DFT results

With PBEsol ΔSCF on r2SCAN geometries, we obtain for an aluminum–vacancy defect pair ($\mathrm{Al_{Hf}}$–$\mathrm{V_{O}}$) in HfZrO$_4$ (hafnium zirconate) (Pc, no. 7) (polar orthorhombic phase, Hf and Zr in alternate (001) planes, charge +1, on the O site with 2 Hf at 2.04 to 2.13 Å and 1 Zr at 2.17 Å, atom: Zr with 6 O at 2.01 to 2.18 Å, 2.4 Å from the defect) (remark: such values missed their lab check, which had only other elements) a core-level Zr 3d binding-energy shift (relative to the perfect crystal) of 0.19 eV.
With PBE0-D3(BJ) on r2SCAN+rVV10 geometries, we obtain for the reaction Si-O + HF → Si-F + H-O of one molecule with one Si-O bond in non-crystalline MgSiO$_3$ (at one 1.62 Å bond selected for low product energy, attacked Si coordinated by 4 O, leaving O by 1 Si and 2 Mg, its other bonds at 91° and 170° to the breaking bond) (remark: a learned potential made the glass; the molecule splits at another bond first) a theoretical gap of the cell at Γ (in the product) of 6.39 eV.